First-principles data

## the gas-phase ligand exchange Co(CH2CHCH2)(CO)3 + SiH(CH3)3 → CoH(CO)3 + Si(CH2CHCH2)(CH3)3
ωB97M-V//ωB97X-D3(BJ) results
remark: not checked against measurements
enthalpy of reaction at 298 K: 55.7 kJ mol⁻¹
Gibbs free energy of reaction at 100 °C and 1 bar: 41.9 kJ mol⁻¹
Gibbs free energy of reaction at 200 °C and 1 bar: 38.4 kJ mol⁻¹
Gibbs free energy of reaction at 300 °C and 1 bar: 34.8 kJ mol⁻¹
Gibbs free energy of reaction at 400 °C and 1 bar: 31.2 kJ mol⁻¹

## gas-phase silylation Rh(Me-amd)(CO)2 + SiH4 → Rh(SiH3)(CO)2 + HMe-amd, HMe-amd: N,N'-dimethylacetamidine, Me-amd: N,N'-dimethylacetamidinate
ωB97M-V//ωB97X-D3(BJ) results
remark: not checked against measurements
enthalpy of reaction at 298 K: 70.8 kJ mol⁻¹
Gibbs free energy of reaction at 100 °C and 1 bar: 49.5 kJ mol⁻¹
Gibbs free energy of reaction at 200 °C and 1 bar: 43.1 kJ mol⁻¹
Gibbs free energy of reaction at 300 °C and 1 bar: 36.6 kJ mol⁻¹
Gibbs free energy of reaction at 400 °C and 1 bar: 30.0 kJ mol⁻¹

## gas-phase reaction Hf(NH2)3F + NH3 → Hf(NH2)4 + HF
PBE0-D3(BJ)//ωB97X-D3(BJ) results
remark: the same calculation in ωB97M-V missed its lab check on transition metals' reaction enthalpies
enthalpy of reaction at 298 K: 120.9 kJ mol⁻¹

## gas-phase reaction of Ti(CH3CH(CH3)O)4 with HI to form Ti(CH3CH(CH3)O)3I and CH3CH(CH3)OH
r2SCAN-D4//ωB97X-D3(BJ) results
remark: the same calculation in ωB97M-V missed its lab check on transition metals' reaction enthalpies
enthalpy of reaction at 298 K: -23.1 kJ mol⁻¹

## gas-phase protolysis Ru(CH2CHCH2)2(cod) + HCl → Ru(CH2CHCH2)(cod)Cl + CH3CHCH2, cod: 1,5-cyclooctadiene
r2SCAN-D4//ωB97X-D3(BJ) results
remark: the same calculation in ωB97M-V missed its lab check on transition metals' reaction enthalpies
enthalpy of reaction at 298 K: -16.6 kJ mol⁻¹

## the gas-phase abstraction TaH3Cp2 + Cl → TaH2Cp2 + HCl
PW6B95-D3(BJ)//ωB97X-D3(BJ) results
remark: the same calculation in ωB97M-V missed its lab check on transition metals' reaction enthalpies; strong spin-orbit coupling is left out
enthalpy of reaction at 298 K: -165.6 kJ mol⁻¹

## formation of Rh(NH2)2Cl3 from RhCl3 and N2H4 by gas-phase oxidative addition
ωB97M-V//ωB97X-D3(BJ) results
remark: this method missed its lab check on transition metals' reaction enthalpies; a ground state's spin is unsure
enthalpy of reaction at 298 K: -121.4 kJ mol⁻¹
Gibbs free energy of reaction at 100 °C and 1 bar: -52.0 kJ mol⁻¹
Gibbs free energy of reaction at 200 °C and 1 bar: -34.3 kJ mol⁻¹
Gibbs free energy of reaction at 300 °C and 1 bar: -17.1 kJ mol⁻¹
Gibbs free energy of reaction at 400 °C and 1 bar: -0.4 kJ mol⁻¹

## isolated-molecule (gas-phase) reaction Nb(N(CH3)2)5 + N2H4 → Nb(N(CH3)2)4(NH2NH) + HN(CH3)2
PW6B95-D3(BJ)//ωB97X-D3(BJ) results
remark: the same calculation in ωB97M-V missed its lab check on transition metals' reaction enthalpies
enthalpy of reaction at 298 K: -16.2 kJ mol⁻¹

## the gas-phase protolysis Pt(CH3)3Cp + HCOOH → Pt(HCOO)(CH3)3 + CpH
PW6B95-D3(BJ)//ωB97X-D3(BJ) results
remark: the same calculation in ωB97M-V missed its lab check on transition metals' reaction enthalpies
enthalpy of reaction at 298 K: 50.1 kJ mol⁻¹

## gas-phase ligand exchange between SiF4 and SiCl(CH3)3 to form SiClF3 and SiF(CH3)3
r2SCAN-D4//ωB97X-D3(BJ) results
remark: not checked against measurements
enthalpy of reaction at 298 K: 14.3 kJ mol⁻¹

## the gas-phase oxidative addition IrCl(CO)2 + HI → IrHClI(CO)2
ωB97M-V//ωB97X-D3(BJ) results
remark: this method missed its lab check on transition metals' reaction enthalpies
enthalpy of reaction at 298 K: -128.0 kJ mol⁻¹
Gibbs free energy of reaction at 100 °C and 1 bar: -74.0 kJ mol⁻¹
Gibbs free energy of reaction at 200 °C and 1 bar: -59.3 kJ mol⁻¹
Gibbs free energy of reaction at 300 °C and 1 bar: -44.7 kJ mol⁻¹
Gibbs free energy of reaction at 400 °C and 1 bar: -30.1 kJ mol⁻¹

## gas-phase ligand exchange between TiH(CH3)Cl2 and SiH4 to form TiH2(CH3)Cl and SiH3Cl
r2SCAN-D4//ωB97X-D3(BJ) results
remark: not checked against measurements
enthalpy of reaction at 298 K: 129.0 kJ mol⁻¹

## the gas-phase oxidative addition Ru(cymene) + PH3 → RuH(cymene)(PH2), cymene: p-cymene
PBE0-D3(BJ)//ωB97X-D3(BJ) (ωB97X-V for some structures) results
remark: the same calculation in ωB97M-V missed its lab check on transition metals' reaction enthalpies
enthalpy of reaction at 298 K: -231.0 kJ mol⁻¹

## gas-phase reaction WOCl2I2 + HI → WOClI3 + HCl
r2SCAN-D4//ωB97X-D3(BJ) results
remark: the same calculation in ωB97M-V missed its lab check on transition metals' reaction enthalpies
enthalpy of reaction at 298 K: 13.1 kJ mol⁻¹

## gas-phase reaction Nb(N(CH3)2)5 + Si2H6 → NbH(N(CH3)2)4 + CH3N(CH3)SiH2SiH3
PBE0-D3(BJ)//ωB97X-D3(BJ) results
remark: not checked against measurements
enthalpy of reaction at 298 K: 15.9 kJ mol⁻¹

## gas-phase abstraction Mo((CH3)3CN)2Cl2 + CH3 → Mo(CH3C(CH2)(CH3)N)((CH3)3CN)Cl2 + CH4
r2SCAN-D4//ωB97X-D3(BJ) results
remark: the same calculation in ωB97M-V missed its lab check on transition metals' reaction enthalpies; a species has a lower, rearranged form
enthalpy of reaction at 298 K: -12.5 kJ mol⁻¹

## the gas-phase abstraction Co(tmeda)Cl2 + OH → Co(CH3N(CH3)CH2CHN(CH3)CH3)Cl2 + H2O, tmeda: tetramethylethylenediamine
PW6B95-D3(BJ)//ωB97X-D3(BJ) results
remark: the same calculation in ωB97M-V missed its lab check on transition metals' reaction enthalpies; spin-contaminated
enthalpy of reaction at 298 K: -113.7 kJ mol⁻¹

## gas-phase reaction WOF4 + CH3CH2OH → WO(CH3CH2O)F3 + HF
CCSD(T)//ωB97X-D3(BJ) results
remark: the same calculation in ωB97M-V missed its lab check on transition metals' reaction enthalpies
enthalpy of reaction at 298 K: -7.9 kJ mol⁻¹

## the gas-phase protolysis Rh(NH2)F5 + NH3 → Rh(NH2)2F4 + HF
PBE0-D3(BJ)//ωB97X-D3(BJ) results
remark: the same calculation in ωB97M-V missed its lab check on transition metals' reaction enthalpies; spin-contaminated
enthalpy of reaction at 298 K: -131.4 kJ mol⁻¹

## gas-phase protolysis Cu(P(CH3)3)Cp + N2H4 → Cu(P(CH3)3)(NH2NH) + CpH
PBE0-D3(BJ)//ωB97X-D3(BJ) results
remark: the same calculation in ωB97M-V missed its lab check on transition metals' reaction enthalpies
enthalpy of reaction at 298 K: 114.2 kJ mol⁻¹

## gas-phase protolysis Pt(CH3)(cod)F + HF → Pt(cod)F2 + CH4, cod: 1,5-cyclooctadiene
PBE0-D3(BJ)//ωB97X-D3(BJ) results
remark: the same calculation in ωB97M-V missed its lab check on transition metals' reaction enthalpies
enthalpy of reaction at 298 K: -22.5 kJ mol⁻¹

## gas-phase ligand exchange between MoH2Cl2 and SiH4 to form MoH3Cl and SiH3Cl
CCSD(T)//ωB97X-D3(BJ) results
remark: not checked against measurements
enthalpy of reaction at 298 K: 70.6 kJ mol⁻¹

## gas-phase protolysis Ti(N(CH3)2)3Cp + HI → Ti(N(CH3)2)3I + CpH
r2SCAN-D4//ωB97X-D3(BJ) results
remark: the same calculation in ωB97M-V missed its lab check on transition metals' reaction enthalpies
enthalpy of reaction at 298 K: -52.9 kJ mol⁻¹

## gas-phase reaction WO2Cl2 + PH3 → WO2(PH2)Cl + HCl
ωB97M-V//ωB97X-D3(BJ) results
remark: this method missed its lab check on transition metals' reaction enthalpies
enthalpy of reaction at 298 K: 80.7 kJ mol⁻¹
Gibbs free energy of reaction at 100 °C and 1 bar: 79.8 kJ mol⁻¹
Gibbs free energy of reaction at 200 °C and 1 bar: 79.3 kJ mol⁻¹
Gibbs free energy of reaction at 300 °C and 1 bar: 78.6 kJ mol⁻¹
Gibbs free energy of reaction at 400 °C and 1 bar: 77.8 kJ mol⁻¹

## protolytic cleavage of a ligand from Ga(CH3)3 by (CH3)2NNH2 yielding Ga(CH3N(CH3)NH)(CH3)2 and CH4 in the gas phase
CCSD(T)//ωB97X-D3(BJ) results
enthalpy of reaction at 298 K: -75.3 kJ mol⁻¹

## the gas-phase protolysis AlFI2 + HI → AlI3 + HF
PBE0-D3(BJ)//ωB97X-D3(BJ) results
enthalpy of reaction at 298 K: 23.1 kJ mol⁻¹

## gas-phase reaction B(CH3)2(OCH3) + CH3OH → B(CH3)(OCH3)2 + CH4
PW6B95-D3(BJ)//ωB97X-D3(BJ) results
enthalpy of reaction at 298 K: -139.3 kJ mol⁻¹

## the gas-phase protolysis Pt(CH3)(cod)I + HI → Pt(cod)I2 + CH4, cod: 1,5-cyclooctadiene
PBE0-D3(BJ)//ωB97X-D3(BJ) results
remark: the same calculation in ωB97M-V missed its lab check on transition metals' reaction enthalpies
enthalpy of reaction at 298 K: -127.8 kJ mol⁻¹

## gas-phase reaction AlF3 + PH3 → Al(PH2)F2 + HF
CCSD(T)//ωB97X-D3(BJ) results
enthalpy of reaction at 298 K: 126.6 kJ mol⁻¹

## gas-phase abstraction Si(CH3)3(N(CH3)2) + Cl → Si(CH3)3(N(CH2)(CH3)) + HCl
CCSD(T)//ωB97X-D3(BJ) results
enthalpy of reaction at 298 K: -47.7 kJ mol⁻¹

## gas-phase ligand exchange between Zr(CH3)F3 and Al(CH3)3 to form Zr(CH3)2F2 and Al(CH3)2F
ωB97M-V//ωB97X-D3(BJ) results
remark: not checked against measurements
enthalpy of reaction at 298 K: 26.7 kJ mol⁻¹
Gibbs free energy of reaction at 100 °C and 1 bar: 18.4 kJ mol⁻¹
Gibbs free energy of reaction at 200 °C and 1 bar: 16.3 kJ mol⁻¹
Gibbs free energy of reaction at 300 °C and 1 bar: 14.2 kJ mol⁻¹
Gibbs free energy of reaction at 400 °C and 1 bar: 12.2 kJ mol⁻¹

## gas-phase ligand exchange Ir(acac)(cod) + AlCl3 → Ir(cod)Cl + Al(acac)Cl2, acac: acetylacetonate, cod: 1,5-cyclooctadiene
ωB97M-V//ωB97X-D3(BJ) results
remark: not checked against measurements
enthalpy of reaction at 298 K: -66.4 kJ mol⁻¹
Gibbs free energy of reaction at 100 °C and 1 bar: -74.0 kJ mol⁻¹
Gibbs free energy of reaction at 200 °C and 1 bar: -75.9 kJ mol⁻¹
Gibbs free energy of reaction at 300 °C and 1 bar: -77.8 kJ mol⁻¹
Gibbs free energy of reaction at 400 °C and 1 bar: -79.6 kJ mol⁻¹